DFT results

[PBE] barium lanthanum iridium oxide (Ba2LaIrO6) (space group R-3, no. 148), under biaxial strain of -2.4% in the (0001) plane: magnetization M = 0.20 μB/atom
[PBEsol] CoNiCuAl3 (space group Pm), -2.25% biaxial strain in the (010) plane, other dimensions held (remark: doubtful): E(ε) − E(0) = 14.13 meV/atom